Simulation summary

Crystal & Symmetry & Functional & Result \\
\hline
ZnNi7Fe16O32 & P1 & r²SCAN+U & volume 10 Å³/atom \\
Rb$_8$ZrMo$_6$O$_{24}$ (rubidium zirconium molybdenum oxide) & C2/m, no. 12 & r2SCAN meta-GGA & elastic constant (C11) 46.8 GPa; elastic constant (C12) 14.7 GPa; elastic constant (C13) 23.3 GPa; elastic constant (C22) 49.0 GPa; elastic constant (C23) 17.5 GPa; elastic constant (C33) 48.1 GPa \\
BaPtCuSb$_2$ (barium platinum copper antimonide) & P4/nmm, no. 129 & r2SCAN meta-GGA & electrons per atom (filled shells, Ba 5p) 6.0; band centre from the Fermi level (filled shells, Ba 5p) -13.54 eV; electrons per atom (filled shells, Pt 5d) 9.1; band centre from the Fermi level (filled shells, Pt 5d) -3.61 eV; electrons per atom (filled shells, Cu 3d) 9.8; band centre from the Fermi level (filled shells, Cu 3d) -2.76 eV \\
Y$_3$Rh$_4$ intermetallic & R$\bar{3}$, no. 148 & r2SCAN meta-GGA & mean interband ε2 from 800 to 2500 nm 42 \\